BaFeRhAs2 in I-4m2, (100) surface, 4.0 Å film by r2SCAN+rVV10 => surface energy 1.0 J/m²
Au4InPbSb2 in Fmmm, orthorhombic by HSE => computed band gap 0.0 eV
NaPrS2 in Fddd, orthorhombic by HSE => largest spin moment on one atom 1.903 μB
sodium hexachloropalladate(IV) (Na2PdCl6), 2D slab by HSE => computed widest gap near the Fermi level 3.110 eV, computed gap between filled and empty levels 3.110 eV
Hf2Ni2Zn3(100) surface in C2/m, monoclinic, 8.2 Å slab by GGA-PBEsol => density of states within about 0.2 eV of the Fermi level 0.786 states/eV per atom
Pt2CuS4 in P-1, triclinic, I incorporated on the S sublattice (next to 2 Cu and 2 Pt), sublattice concentration 1/24 by MACE-MPA-0 (machine-learned potential) => substitution energy 0.5 eV
Ti4C3Ge in P6_3/mmc, hexagonal by r2SCAN+SOC => density of states within about 0.4 eV of the Fermi level 0.272 states/eV per atom
CaLaRh4In2 in P-6m2, hexagonal by PET-OMAD-S (machine-learned potential) => elastic constant C44 23.03 GPa, Poisson's ratio (Hill average) 0.354, longitudinal speed of sound in a polycrystal 3.605 km/s, transverse speed of sound in a polycrystal 1.714 km/s, elastic Debye temperature 212.6 K
AgAl3 in P4/nmm, (101) surface, 11.3 Å film by HSE => computed band gap 0.0 eV
Ni5Sb2 in P-1, triclinic, Au incorporated on the Ni sublattice (site 3 of 4), sublattice concentration 1/20 by GGA-PBEsol (remark: doubtful: the cells may differ in a second way, such as a distortion that only some of them made, so their differences needn't come from the stated change) => density of states within about 0.4 eV of the Fermi level 0.743 states/eV per atom
Ta2Nb5 in C2/m, monoclinic, Sn incorporated on the Nb sublattice (next to 9 Nb and 5 Ta), sublattice concentration 1/20 by MS-B86bl => density of states within about 0.4 eV of the Fermi level 1.195 states/eV per atom
silica (SiO2) in I-42d, tetragonal, Sb incorporated on the Si sublattice, sublattice concentration 1/16 by r2SCAN+rVV10 => net spin moment of the cell 1 μB, largest spin moment on one atom 0.156 μB
W4MoO12 in I4/mmm, neutral W vacancy, 34-atom cell by r²SCAN (remark: doubtful) => net spin moment of the cell 4.04 μB
TaNb2C3(100) surface in P4/nmm, tetragonal, 7.9 Å slab by HSE (remark: doubtful) => density of states within about 0.2 eV of the Fermi level 0.243 states/eV per atom
NbW2Ge2Si4(110) surface in I4mm, tetragonal, 6.9 Å slab by HISS => work function 4.4 eV
Ta8Zn in I4/mmm, tetragonal, neutral Ta-site vacancy (next to 12 Ta and 2 Zn), supercell size: 27 atoms, chemical potential limit: Zn-rich by MACE-MPA-0 (machine-learned potential) => formation energy 2.6 eV
Fe4PdNi5 in Pmmm, orthorhombic by EAM (force field) => shear modulus (Hill average) 51.50 GPa, Young's modulus (Hill average) 137.9 GPa, Poisson's ratio (Hill average) 0.338, longitudinal speed of sound in a polycrystal 4.881 km/s, transverse speed of sound in a polycrystal 2.412 km/s, elastic Debye temperature 355.2 K
RbTlCdSe2(010) surface in C2/m, monoclinic, 8.8 Å slab by PBEsol+D3(BJ) => electron affinity 2.1 eV
ordered Sn0.5Ge0.5O2(001) surface in C2/m, monoclinic, 22.3 Å slab by HSE => mean distance to the nearest neighbour 1.917 Å, distance between the film's outermost nuclei 21.59 Å, shortest distance between two atoms 1.829 Å
tin telluride (SnTe) in P-3m1, trigonal by GGA-PBEsol => density of states within about 0.4 eV of the Fermi level 0.248 states/eV per atom
Mg4Pd9AuP4 in Cmmm, orthorhombic, middle pair by HSE (remark: doubtful: it includes the strain energy of another functional's geometry) => interaction energy of the pair (negative for attraction) 0.004 eV
GeTi3O8 in P2/m, monoclinic, H incorporated on the O sublattice (site 1 of 4), 12.5% H-doped by r²SCAN => lattice constant a 4.597 Å, lattice constant b 2.920 Å, lattice constant c 9.177 Å, mean distance from the doped site to its 3 nearest neighbours 2.052 Å, change in volume per atom 0.755 %
Ce2Pd2Pb(100) surface in P4/mbm, tetragonal, 7.8 Å slab by HSEsol (remark: doubtful: it includes the strain energy of another functional's geometry) => surface energy 1.4 J/m²
CaYAgS3 in C2/m, monoclinic, Se incorporated on the S sublattice (next to 4 Ag and 2 Y), sublattice concentration 1/18 by SOGGA (remark: doubtful: this method may have relaxed the cell to another structure than the given one) => substitution energy 0.3 eV